DFT results

[optB88-vdW//r2SCAN+rVV10] a-HfO2 with a surface OH coverage of 6.7 per nm², pyrrole adsorbed, 1.19 nm² cell (remark: not checked against measurements; one patch of a glass that a learned potential made): molecular adsorption energy (negative if bound) = -0.89 eV
[optB88-vdW//r2SCAN+rVV10] a-Al2O3 with a surface OH coverage of 7.2 per nm², ethanethiol adsorbed, 1.11 nm² cell (remark: not checked against measurements; one patch of a glass that a learned potential made; the slab has a lower form): molecular adsorption energy (negative if bound) = -0.90 eV
[r2SCAN+rVV10] a-SiO2 with a surface OH coverage of 4.1 per nm², (cyclopentadienyl)tris(dimethylamido)hafnium adsorbed on a full inhibitor layer of butanoic acid (bound by nPrCOOH + OH* → C4H7O2* + H2O; 3.4 per nm²), 1.45 nm² cell (remark: not checked against measurements; one patch of a glass that a learned potential made; the slab has a lower form): molecular adsorption energy (negative if bound) = -0.84 eV
[r2SCAN+rVV10] a-Ta2O5 with a surface OH coverage of 4.7 per nm², bis(ethylcyclopentadienyl)ruthenium adsorbed on a full inhibitor layer of trimethoxy(propyl)silane (bound by Si(nPr)(OMe)3 + H* → SiC5H13O2* + CH4O; 1.6 per nm²), less one molecule per cell,, 1.27 nm² cell (remark: not checked against measurements; one patch of a glass that a learned potential made; the slab has a lower form): molecular adsorption energy (negative if bound) = -1.17 eV
[optB88-vdW//r2SCAN+rVV10] amorphous WO3 with 4.1 OH/nm² (model of the native oxide on W), bis(cyclopentadienyl)dimethylhafnium adsorbed, 1.46 nm² cell (remark: not checked against measurements; one patch of a glass that a learned potential made): molecular adsorption energy (negative if bound) = -1.11 eV
[rev-vdW-DF2//r2SCAN+rVV10] amorphous Si3N4 with surface densities of 4.3 NH2 and 4.3 NH per nm², bis(tert-butylimido)bis(dimethylamido)molybdenum adsorbed on a full inhibitor layer of butanal (bound by butanal → C4H8O*; 0.9 per nm²), 1.16 nm² cell (remark: not checked against measurements; crowded by its periodic images; one patch of a glass that a learned potential made; the slab has a lower form): molecular adsorption energy (negative if bound) = -1.09 eV
[optB88-vdW//r2SCAN+rVV10] W(110) (clean surface), HfI4 adsorbed on a full inhibitor layer of pyridine (bound by pyridine → C5H4N* + ½ H2; 4.7 per nm²), less one molecule per cell,, 1.48 nm² cell (remark: not checked against measurements; it binds more strongly between the inhibitors): molecular adsorption energy (negative if bound) = -1.02 eV
[optB88-vdW//r2SCAN+rVV10] TiN(100) (clean surface), bis(cyclopentadienyl)ruthenium adsorbed on a full inhibitor layer of ethanol (bound by EtOH → C2H5O* + ½ H2; 6.7 per nm²), less one molecule per cell,, 1.78 nm² cell (remark: not checked against measurements; its electronic state is in doubt): molecular adsorption energy (negative if bound) = -0.88 eV
[r2SCAN+rVV10] a-TiO2 with a surface OH coverage of 4.1 per nm², MoO2Cl2 adsorbed on a full inhibitor layer of aniline (bound by aniline + OH* → C6H6N* + H2O; 2.7 per nm²), less one molecule per cell,, 1.46 nm² cell (remark: not checked against measurements; one patch of a glass that a learned potential made): molecular adsorption energy (negative if bound) = -1.45 eV
[HSE06-D3(BJ)//r2SCAN+rVV10] amorphous MoO3 with 4.1 OH/nm² (model of the native oxide on Mo), bis(acetylacetonato)dioxomolybdenum adsorbed, 1.46 nm² cell (remark: not checked against measurements; one patch of a glass that a learned potential made): molecular adsorption energy (negative if bound) = -1.68 eV
[rev-vdW-DF2//r2SCAN+rVV10] bare Cu(111), 3-hexyne adsorbed, 0.88 nm² cell (remark: this method missed its lab check on desorption): molecular adsorption energy (negative if bound) = -1.41 eV
[r2SCAN+rVV10] clean (001) surface of C54-TiSi2, tetrakis(dimethylamido)hafnium adsorbed on a full inhibitor layer of (dimethylamino)trimethylsilane (bound by SiMe3(NMe2) → SiC3H9* + C2H6N*; 1.3 per nm²), 1.57 nm² cell (remark: not checked against measurements; the slab has a lower form): molecular adsorption energy (negative if bound) = -0.72 eV
[rev-vdW-DF2//r2SCAN+rVV10] Mo(110) (clean surface), HfCl4 adsorbed on a full inhibitor layer of butylphosphonic acid (bound by BuPO3H2 → PC4H10O3* + ½ H2; 5.9 per nm²), less one molecule per cell,, 1.54 nm² cell (remark: not checked against measurements; the reference layer relaxed to a lower form): molecular adsorption energy (negative if bound) = -0.34 eV
[rev-vdW-DF2//r2SCAN+rVV10] bare Ru(0001), RuO4 adsorbed on a full inhibitor layer of CF3COOH (bound by CF3COOH → C2O2F3* + ½ H2; 6.3 per nm²), less one molecule per cell,, 1.57 nm² cell (remark: not checked against measurements; it binds more strongly between the inhibitors): molecular adsorption energy (negative if bound) = -0.18 eV
[optB88-vdW//r2SCAN+rVV10] Cu2O(100) with 5.6 bridging OH per nm² (a model of copper's native oxide), 3-hexyne adsorbed, 1.43 nm² cell (remark: not checked against measurements): molecular adsorption energy (negative if bound) = -0.81 eV
[ωB97M-V//r2SCAN+rVV10] GaN(0001), with OH on three in four of the top Ga atoms and H2O on the rest, butanethiol adsorbed, 1.05 nm² cell (remark: not checked against measurements; the polar slab has an unscreened field; the slab has a lower form): molecular adsorption energy (negative if bound) = -0.61 eV